r2SCAN+SOC gives GaCo3C [Pm-3m, cubic] a density of electronic states g(E) within roughly 0.4 eV on either side of the Fermi level of 0.724 states/eV per atom.
BEEF-vdW predicts that B2 nickel monoaluminide has a density of electronic states g(E) within roughly 0.4 eV on either side of the Fermi level of 0.457 states/eV per atom.
r²SCAN gives Ni4Zr2HfGe2Si2 [Immm, orthorhombic] a density of electronic states g(E) within roughly 0.4 eV on either side of the Fermi level of 0.374 states/eV per atom, a G_VRH of 108.4 GPa, a polycrystalline Young's modulus (Hill) of 269.4 GPa, a formation energy referenced to the Immm phases of Zr3Ni4Ge2Si2 and Hf3Ni4Ge2Si2 of 13.84 meV/atom, a ν (Hill average) of 0.242 and a polycrystalline longitudinal sound velocity of 6.185 km/s.
vdW-DF2 gives Sb substituting for S (site 1 of 2) in UScS3 [Cmcm] (5.56% Sb) a density of electronic states g(E) within roughly 0.4 eV on either side of the Fermi level of 0.761 states/eV per atom, a spin polarization ratio near the Fermi energy of 74.60 %, a total spin moment ms of the cell of 14.69 μ_B and a maximum atom-resolved spin moment of 2.394 μ_B.
r2SCAN+SOC predicts that TiMg7H16 [Fm-3m, cubic] has a density of electronic states g(E) within roughly 0.4 eV on either side of the Fermi level of 0.054 states/eV per atom, a maximum atom-resolved spin moment of 1.176 μ_B and a maximum absolute local orbital moment of 0.010 μ_B.
vdW-DF-cx gives the point defect S_Se (site 5 of 8) in PtSn2TaSe8 [P3m1, trigonal] (on 1 of 32 sublattice sites) a density of electronic states g(E) within roughly 0.4 eV on either side of the Fermi level of 0.222 states/eV per atom.
HSE predicts that the neutral point defect Vac_Sc (next to 2 As and 3 S) in Sc8As4S3 [C2/m, monoclinic] (supercell size: 30 atoms) has a density of electronic states g(E) within roughly 0.4 eV on either side of the Fermi level of 0.287 states/eV per atom.
mBEEF predicts that the neutral point defect N_i in Al8Rh2Ir [P1, triclinic] (supercell size: 33 atoms) has a density of electronic states g(E) within roughly 0.4 eV on either side of the Fermi level of 0.290 states/eV per atom.
r2SCAN-L predicts that AlGa2Ca5 [Fmmm, orthorhombic] has a density of electronic states g(E) within roughly 0.4 eV on either side of the Fermi level of 0.798 states/eV per atom.
vdW-DF-C09 gives SnSc5Te5 [C2/m, monoclinic] a density of electronic states g(E) within roughly 0.4 eV on either side of the Fermi level of 0.324 states/eV per atom.
r2SCAN+rVV10 predicts that a neutral Na vacancy in KNa2NiO2 [I4/mmm] (30-atom cell) (remark: doubtful: the average over energy may be far from the value at the Fermi level itself, and can even change the other way) has a density of electronic states g(E) within roughly 0.4 eV on either side of the Fermi level of 0.277 states/eV per atom and a spin polarization ratio near the Fermi energy of -98.99 %.
GGA-PBEsol predicts that Cu3BiS4 [P-43m] has a density of electronic states g(E) within roughly 0.4 eV on either side of the Fermi level of 0.582 states/eV per atom.
HSE predicts that Pt substituting for Rh (next to 8 Hf and 6 Rh) in Hf4MnRh3 [P4/mmm] (1 in 12) has a density of electronic states g(E) within roughly 0.4 eV on either side of the Fermi level of 0.523 states/eV per atom.
r2SCAN+D3(BJ)-ATM predicts that TiSSe [Cmc21] has a density of electronic states g(E) within roughly 0.4 eV on either side of the Fermi level of 0.289 states/eV per atom.
HISS predicts that the neutral point defect Vac_Pt (next to 2 Hf and 10 Pt) in Pt8Hf [I4/mmm, tetragonal] (supercell size: 27 atoms) has a density of electronic states g(E) within roughly 0.4 eV on either side of the Fermi level of 0.582 states/eV per atom.
GGA-PBEsol gives a neutral Al-on-Mn antisite (next to 8 Al and 6 Mn) in Mn3FeAl4 [P4/mmm] (32-atom cell) a density of electronic states g(E) within roughly 0.4 eV on either side of the Fermi level of 0.850 states/eV per atom, a spin polarization ratio near the Fermi energy of -42.71 %, a total spin moment ms of the cell of 21.8 μ_B and a maximum atom-resolved spin moment of 2.087 μ_B.